Ca₁₀(O₂)(PO₄)₆ in P3̄, #147 / r2SCAN meta-GGA / magnetic moment 0.00 μ_B/atom
W4Mo5Se20S10 in C2 / r2SCAN with spin-orbit coupling / r²SCAN-calculated overall uniaxial share of spin polarisation at the conduction band edge 99 % / valley splitting energy at the top of the valence band with the r2SCAN meta-GGA 0.000 meV
Ba₂CaH₆ in P3̄m1, #164 / r2SCAN+rVV10 / volume 15.9 Å³ per atom
BaMnO₂ (101̄2) in P3₁21, #152 / r2SCAN meta-GGA / surface formation energy 0.98 J m⁻²
SrCu2SiS4 in I-42m / HSE06+D3 / magnetic moment 0.00 μ_B/atom
ordered Mg₀.₇₅Zn₀.₂₅Te in P4̄3m, #215 / HSE06 hybrid DFT / theoretical smallest direct band-gap energy Eg,dir 2.82 eV
RbMgAlS₃ in C222₁, #20 / r2SCAN+rVV10 / ΔEf -1.42 eV/atom
Mg₅Cr₇O₁₆ in C222₁, #20 / r2SCAN meta-GGA (remark: the magnetic order is undecided) / largest atomic magnetic moment 2.41 μB / magnetization 0.32 T / FM stabilisation energy against the most favourable competing order -15.7 meV per magnetic atom
CrTiTaO₆ in Pc, #7 / r2SCAN+U / elastic shear modulus 107 GPa / Young's modulus (Y) 276 GPa
TiCoAs in Pnma / r2SCAN meta-GGA / bulk modulus B 194 GPa
CsMg4Sb2O6F7 in P312 / r2SCAN meta-GGA / elastic shear modulus 33 GPa / Young's modulus (Y) 86 GPa
Cu₁₃Se₂S₅ in P2₁, #4 / r2SCAN meta-GGA / elastic shear modulus 20 GPa / Young's modulus (Y) 55 GPa
gallium(II) sulfide (GaS) in R3̄m, #166, (0001) facet / r2SCAN+rVV10 / ionization energy 6.13 eV [experiment: GaS (P63/mmc): ionisation energy = 6.5 eV]
Ga₄Zr₃O₁₂ in C2/m, #12 / HSE06 hybrid DFT / theoretical smallest direct band-gap energy Eg,dir 4.99 eV / theoretical Eg^SOC 4.97 eV / mass per unit volume 5.34 g/cm³ / E_compound − E_competing phases 50 meV per atom
CoMnMoN₃ in Cm, #8, neutral N monovacancy, nitrogen-rich environment / r2SCAN meta-GGA / formation enthalpy 0.36 eV
Zr2N2Te in C2/c / r2SCAN meta-GGA / bulk modulus B 74 GPa